DFT results

| Formula | Space group | Case | Theory | Displacement of the primary knock-on atom from its lattice site at 3.57 fs [Å] | Displacement of the primary knock-on atom from its lattice site at 4.79 fs [Å] | Displacement of the primary knock-on atom from its lattice site at 7.28 fs [Å] | Displacement of the primary knock-on atom from its lattice site at 11.22 fs [Å] | Displacement of the primary knock-on atom from its lattice site at 16.85 fs [Å] | Displacement of the primary knock-on atom from its lattice site at 24.45 fs [Å] |
|---|---|---|---|---|---|---|---|---|---|
| silicon | Fd$\bar{3}$m, #227 | silicon recoil atom, single 13.1 eV recoil along [-0.46 -1 -0.53] in a 144-atom cell at 0 K, 4-fold Si coordination, launched 60° from the vector to a bonded neighbour, initial line of flight passing 0.8 Å from the Si atom 4.4 Å ahead | r2SCAN molecular dynamics | 0.34 | 0.45 | 0.67 | 1.00 | 1.45 | 2.00 |